According to r²SCAN+D3(BJ), rhombohedral Bi2S2Se [#166] (+1.6% uniaxial strain along [1-100], other dimensions held) has a mean distance to the closest neighbouring atom of 2.802 Å, a min. S–1NN distance of 2.734 Å and a maximum distance from S to its first-shell neighbors of 2.751 Å.
At the DFT (r2SCAN) level, monoclinic Zn3LiTlO4 [#8] (on the lattice of TlLiCd3O4) shows a mean distance to the closest neighbouring atom of 2.110 Å and an average distance from the Zn site to the atoms in its nearest-neighbour shell of 2.147 Å.